Crystal & Symmetry & Case & Functional & Remark & Result \\
\hline
α-cristobalite SiO2(101) surface with 2.4 OSi(CH3)3 and 2.4 OH groups per nm² & - & N atom (in C2H6N; bonded to 2 C, and to C of the surface) of reacted Sn(NMe2)4 (split into C4H12N2Sn (with no bond to the surface), C2H6N (on Si) and C3H9N (with CH3 from the slab, with no bond to the surface)), coverage 0.61 per nm² & r2SCAN on r2SCAN+rVV10 geometries & one of several forms of this termination; other products may be lower & Bader effective charge of nitrogen in the ground state -1.15 e; Bader charge on N in the core-hole state, including the charge of the hole -1.16 e; ΔN_Bader of the adsorbate (core-hole state minus ground state, overestimates charge transfer) 0.35 \\
bare (100)-oriented silicon surface with asymmetric dimers in a primitive (2×2) pattern & - & N atom (bonded to 2 C and Hf, and to Si of the surface; one of 2 alike) of intact adsorbed HfCp(NMe2)3, coverage 0.85 per nm² & r2SCAN on r2SCAN+rVV10 geometries & partly dissociated, with a bond stretched by over 18% & Bader effective charge of nitrogen in the ground state -1.46 e; Bader charge on N in the core-hole state, including the charge of the hole -1.32 e; ΔN_Bader of the adsorbate (core-hole state minus ground state, overestimates charge transfer) 0.22; range of initial-state N 1s core-level shifts among like atoms (max − min) 0.05 eV \\
Si3N4(0001) (β phase, NH2: 6.0 nm⁻², NH: 6.0 nm⁻²) & - & surface N atom (bonded to 2 Si, and to Al of the adsorbate; 1.4 Å below the adsorbate-free surface's top heavy atom) beside the adsorbed product of the step N-AlEt2* + NH3 → N-AlEt(NH2)* + C2H6 (earlier: AlEt3 monomer binds at N-H and loses Et as C2H6), coverage 0.67 per nm² & r2SCAN on r2SCAN+rVV10 geometries & the product may have lower forms & Bader effective charge of nitrogen in the ground state -2.32 e; Bader charge on N in the core-hole state, including the charge of the hole -1.72 e \\
p(2×1)-O/Mo(110) (0.5 ML, threefold hollow) & - & N atom (bonded to 5 Mo of the surface) of reacted NF3 (split into N (on Mo) and 3 × F (on Mo)), coverage 0.89 per nm² & r2SCAN on r2SCAN+rVV10 geometries & other products may be lower & Bader effective charge of nitrogen in the ground state -1.42 e; Bader charge on N in the core-hole state, including the charge of the hole -1.26 e; ΔN_Bader of the adsorbate (core-hole state minus ground state, overestimates charge transfer) 0.86 \\
gaseous tetramethylethylenediamine (tmeda) & - & N atom (bonded to 3 C; one of 2 alike), isolated molecule & r2SCAN on r2SCAN+rVV10 geometries & - & Bader effective charge of nitrogen in the ground state -1.13 e; Bader charge on N in the core-hole state, including the charge of the hole -1.13 e \\
amorphous InGaZnO4 with 6.9 OH groups/nm² & - & N atom (in C2H7InNO; bonded to 2 C and In, and to Ga of the surface) of the adsorbed product of the step O-In(NMe2)2* + H2O → O-In(NMe2)(OH)* + HNMe2 (earlier: In(NMe2)3 monomer binds at O-H and loses NMe2 as HNMe2), coverage 0.86 per nm² & r2SCAN on r2SCAN+rVV10 geometries & one small patch, and a learned potential made the glass; the surface is metastable, as it has a lower form; the product may have lower forms & Bader effective charge of nitrogen in the ground state -1.26 e; Bader charge on N in the core-hole state, including the charge of the hole -1.20 e; ΔN_Bader of the adsorbate (core-hole state minus ground state, overestimates charge transfer) 0.31 \\
gaseous tert-butylhydrazine (tBuNHNH2) & - & N atom (bonded to H, N and C), isolated molecule & r2SCAN on r2SCAN+rVV10 geometries & - & Bader effective charge of nitrogen in the ground state -0.77 e; Bader charge on N in the core-hole state, including the charge of the hole -0.86 e \\
cubic BN & F-43m & H at an interstitial site, charge -1, atom: N with 4 B at 1.51 to 1.98 Å, 3.2 Å from the defect & r2SCAN meta-GGA & - & ground-state partial charge on nitrogen from Bader analysis -2.15 e; shift in the QTAIM atomic charge of N from its value in the defect-free crystal 0.04 e \\
hydroxylated m-HfO2(001) at a bridging OH coverage of 7.6 nm⁻² & - & N atom (in C6H16HfN2; bonded to 2 C and Hf) of the adsorbed product of the step O-H* + O-Hf(NEtMe)3* → (O)2Hf(NEtMe)2* + HNEtMe (earlier: Hf(NEtMe)4 binds at O-H and loses NEtMe as HNEtMe), coverage 0.95 per nm² & r2SCAN on r2SCAN+rVV10 geometries & the product may have lower forms & Bader effective charge of nitrogen in the ground state -1.29 e; Bader charge on N in the core-hole state, including the charge of the hole -1.21 e; ΔN_Bader of the adsorbate (core-hole state minus ground state, overestimates charge transfer) 0.23 \\
AlN(0001) with three NH2 and one NH3 per four outermost Al atoms, one on each & - & surface N atom (bonded to H and Al, and to C of the adsorbate; accepting 2 H bonds from N, donating an H bond to N; level with the adsorbate-free surface's top heavy atom; one of 2 alike) beside reacted hexafluorobutadiene (split into C4HF5 (with H from the slab, on N) and F (with no bond to the surface)), coverage 1.00 per nm² & r2SCAN on r2SCAN+rVV10 geometries & the slab has an unscreened polarization field; other products may be lower & Bader effective charge of nitrogen in the ground state -1.62 e; Bader charge on N in the core-hole state, including the charge of the hole -1.39 e; range of initial-state N 1s core-level shifts among like atoms (max − min) 0.09 eV \\
uncovered (0001) face of ruthenium & - & N atom (bonded to H, C and N, and to Ru of the surface) of intact adsorbed 1,2,4-triazole, coverage 0.99 per nm² & r2SCAN on r2SCAN+rVV10 geometries & - & Bader effective charge of nitrogen in the ground state -0.83 e; Bader charge on N in the core-hole state, including the charge of the hole -0.94 e; ΔN_Bader of the adsorbate (core-hole state minus ground state, overestimates charge transfer) 0.75 \\
bare α-Al2O3(0001) & - & N atom (in C4H12NSi; bonded to 2 C and Si, and to Al of the surface) of reacted SiH3(NEt2) (split into C4H12NSi (on Al and O) and H (on Al)), coverage 0.73 per nm² & r2SCAN on r2SCAN+rVV10 geometries & other products may be lower & Bader effective charge of nitrogen in the ground state -1.59 e; Bader charge on N in the core-hole state, including the charge of the hole -1.37 e; ΔN_Bader of the adsorbate (core-hole state minus ground state, overestimates charge transfer) 0.17 \\
cubic IrAl & Pm-3m & N at an interstitial site, most stable site without zero-point energy, N next to 4 Al and 2 Ir & r2SCAN meta-GGA & the real crystal is probably full of vacancies, unlike this ideal one & partial charge on nitrogen from Bader analysis -1.79 e; V_Bader(N) 10.0 Å3 \\
sinoite (Si2N2O) & - & N–O complex (N_O–O_N), charge 0 & r2SCAN meta-GGA & - & Bader charge of one N atom 3.7 Å from the defect center -2.31 e; Bader charge of one O atom 3.9 Å from the defect center -1.63 e; Bader charge of one N atom 3.9 Å from the defect center -2.30 e; Bader charge of one N atom 4.1 Å from the defect center -2.31 e \\
clean C54 TiSi2(001) surface & - & N atom (bonded to 2 C and Hf) of intact adsorbed HfCp(NMe2)3, coverage 0.64 per nm² & r2SCAN on r2SCAN+rVV10 geometries & the thin slab distorts; the surface is metastable, as it has a lower form; partly dissociated, with a bond stretched by over 18%; the hole is probably overscreened in this small cell; a charge-transfer final state, so the main line may lie higher & Bader charge on N in the core-hole state, including the charge of the hole -1.18 e; ΔN_Bader of the adsorbate (core-hole state minus ground state, overestimates charge transfer) 0.68 \\
α-GaN & - & Ge–vacancy complex (Ge_Ga–V_N), charge 0, atom: N with 3 Ga at 1.93 to 1.96 Å and 1 Ge at 1.98 Å, 2.0 Å from the defect & r2SCAN meta-GGA & the vacancy's electrons may be shared out unevenly & ground-state partial charge on nitrogen from Bader analysis -1.60 e; shift in the QTAIM atomic charge of N from its value in the defect-free crystal 0.01 e \\
additional N atom in a-Ta2N & - & in one cell, at the most stable site, with nearby atoms Ta 2.08, Ta 2.09, Ta 2.10, Ta 2.18, Ta 2.28 Å away & r2SCAN meta-GGA & a learned potential made the glass & N net atomic charge (Bader partitioning) -1.67 e; approximate volume change per added N atom 5.1 Å3; Δr_max over all host atoms (found for Ta) 0.28 Å \\